Calculated properties

Compound	Space group	Functional	Result
yttrium iron boride (Y₂Fe₅B₄)	Fmmm	r2SCAN + SOC	anisotropy constant K 0.61 MJ/m³; E_MCA 0.099 meV per magnetic atom; magnetic anisotropy field HK 3.4 T; magnetic hardness parameter κ 1.95; BH_max limit 40 kJ/m³
FeNiRh₂ intermetallic	I4̄m2	r2SCAN + SOC	anisotropy constant K -1.06 MJ/m³; E_MCA -0.17 meV per magnetic atom